DFT results

KTl2CeOF5 (I4mm) | r2SCAN shifted to the HSE06 gap | refractive index at 589 nm (across c): 1.66 | refractive index at 589 nm (along c): 1.75
Dy2GeO5 (C2/c) | r2SCAN shifted to the HSE06 gap | refractive index at 589 nm (along b): 1.83 | refractive index at 589 nm (nearly perpendicular to the ab plane): 1.85 | refractive index at 589 nm (at 4° from a): 1.86
C4H6N4O (P21/c) | r2SCAN+rVV10 shifted to the HSE06 gap | refractive index at 589 nm (at 22° from c): 1.52 | refractive index at 589 nm (at 45° from a): 1.96 | refractive index at 589 nm (along b): 2.11
KBa3IrO6 (R-3c) | r2SCAN shifted to the HSE06 gap | refractive index at 589 nm (across c): 1.81 | refractive index at 589 nm (along c): 1.66
Ca2SiTe4 (Pnma) | r2SCAN+rVV10 shifted to the HSE06 gap | refractive index at 589 nm (along a): 2.69 | refractive index at 589 nm (along b): 2.63 | refractive index at 589 nm (along c): 2.76
monoclinic WO2 | r2SCAN+U shifted to the HSE06 gap | refractive index at 589 nm (nearly perpendicular to the ab plane): 2.17 | refractive index at 589 nm (along b): 2.30 | refractive index at 589 nm (at 6° from a): 3.45
NaSr2ReO6 (P21/c) | r2SCAN shifted to the HSE06 gap | refractive index at 589 nm (at 4° from c): 2.19 | refractive index at 589 nm (nearly perpendicular to the bc plane): 2.21 | refractive index at 589 nm (along b): 2.21
CsCrTe2O8 (P-3) | r2SCAN shifted to the HSE06 gap | refractive index at 589 nm (across c): 1.83 | refractive index at 589 nm (along c): 1.78
Li3Mg2NpO6 (C2/m) | r2SCAN shifted to the HSE06 gap | refractive index at 589 nm (at 34° from c): 1.82 | refractive index at 589 nm (along b): 1.89 | refractive index at 589 nm (at 17° from a): 1.93
KVBrCl6 (C2) | r2SCAN+rVV10 shifted to the HSE06 gap | refractive index at 589 nm (along b): 1.82 | refractive index at 589 nm (at 7° from c): 1.94 | refractive index at 589 nm (nearly perpendicular to the bc plane): 2.33
CsDy(SO4)2 (P-3) | r2SCAN shifted to the HSE06 gap | refractive index at 589 nm (across c): 1.56 | refractive index at 589 nm (along c): 1.57
NH4FeBP2O8(OH) (P21/c) | r2SCAN+U shifted to the HSE06 gap | refractive index at 589 nm (along b): 1.64 | refractive index at 589 nm (at 4° from a): 1.66 | refractive index at 589 nm (nearly perpendicular to the ab plane): 1.68
LaC2AtO6 (C2/c) | r2SCAN shifted to the HSE06 gap + spin-orbit coupling | refractive index at 589 nm (along b): 1.80 | refractive index at 589 nm (at 16° from a): 1.81 | refractive index at 589 nm (at 48° from c): 2.05
Ga2Te5 (Cc) | r2SCAN+rVV10 shifted to the HSE06 gap | refractive index at 589 nm (along b): 3.64 | refractive index at 589 nm (at 12° from a): 5.07 | refractive index at 589 nm (at 12° from c): 4.98
TlMnInBr4 (P21/m) | r2SCAN+U+rVV10 shifted to the HSE06 gap | refractive index at 589 nm (along b): 2.14 | refractive index at 589 nm (nearly perpendicular to the bc plane): 2.19 | refractive index at 589 nm (at 4° from c): 2.26
Sr3Bi2Te2S4 (R-3m) | r2SCAN+rVV10 shifted to the HSE06 gap | refractive index at 589 nm (across c): 3.83 | refractive index at 589 nm (along c): 3.36